Calculations on the chromium monosilicide/c-BN(110) metal-semiconductor junction with r²SCAN yield an interface energy of 4.01 J/m².
With r²SCAN, we obtain for the NbZn3/AlGaN2(0001) metal-semiconductor junction an interface energy of 1.14 J/m².
Calculations on the Ni3Sn4/gallium antimonide (110) metal-semiconductor junction with r²SCAN yield an interface energy of 0.73 J/m².
Calculations on V3Sn on 3C-SiC(001) with r²SCAN yield an interface energy of 2.03 J/m².
Calculations on the Hf3Si2/silicon(111) metal-semiconductor junction, with Ca segregated at the interface with r²SCAN yield an interface energy of 0.75 J/m².
Calculations on V2C on Ge(111) with r²SCAN yield an interface energy of 1.44 J/m².
With r²SCAN, we obtain for the Y3Si5/SiGe(110) metal-semiconductor junction an interface energy of 0.52 J/m².
With r²SCAN, we obtain for MoIr on AlN(000-1) an interface energy of 2.70 J/m².
Calculations on the lanthanum/c-BN(110) metal-semiconductor junction with r²SCAN yield an interface energy of 1.86 J/m².
Calculations on Mo2C on ZnS(001) with r²SCAN yield an interface energy of 1.41 J/m².
With r²SCAN, we obtain for the pentatantalum trisilicide/zinc telluride (001) metal-semiconductor junction an interface energy of 1.35 J/m².
Calculations on the YCu5/6H-SiC(0001) metal-semiconductor junction with r²SCAN yield an interface energy of 1.22 J/m².